- CeGaSbO6 (P312): GGA-PBEsol mean width of the phonons, as a share of their frequency, at 300 K by the Boltzmann equation in PBEsol 1.6 %, lattice thermal conductivity in PBEsol at 300 K in the worst direction 8.79 W/(m K), ratio of the lattice thermal conductivity in PBEsol at 300 K in the best direction to that in the worst 1.1, lattice thermal conductivity in its best direction at 300 K by the Boltzmann equation in PBEsol 9.76 W/(m K), free path beyond which half of the heat is carried at 300 K by the Boltzmann equation in PBEsol 47.1 nm, mean lattice thermal conductivity with one isotope of each element at 300 K by the Boltzmann equation in PBEsol 9.47 W/(m K)
- Tl$_{2}$Te$_{3}$ (C2/c, #15), temperature: 300: Boltzmann equation in PBEsol (remark: relaxed again to a volume 8% smaller than its try's) mean width of the phonons, as a share of their frequency, at 300 K by the Boltzmann equation in PBEsol 12.4 %